DFT results

Within r2SCAN on r2SCAN+rVV10 geometries, a surface Al atom (bonded to 6 O; 0.7 Å below the adsorbate-free surface's top heavy atom) beside reacted GeCl4 (split into Cl3Ge (on Al and O) and Cl (on Al)) on bare α-Al2O3(0001) (coverage 0.73 per nm²) (remark: other products may be lower) is found to have a Bader atomic charge q(Al) in the electronic ground state of 2.49 e and a final-state Bader charge of Al, including the core-hole charge of 2.93 e.